Computed values

* Ti5Si3 [P6_3/mcm, no. 193], Ar_i migration, at the highest saddle for diffusion in three dimensions, Ar next to 5 Ti and 2 Si, host Ti/Si displaced off the lattice sites: r2SCAN meta-GGA shortest argon-titanium distance 2.28 Å, shortest argon-silicon distance 2.52 Å, off-center displacement of Ar from the vacancy at the nearest ideal Si site 1.11 Å, off-centre distance of Ar from the nearest Ti vacancy site 1.6 Å, jump length λ of the argon atom 4.59 Å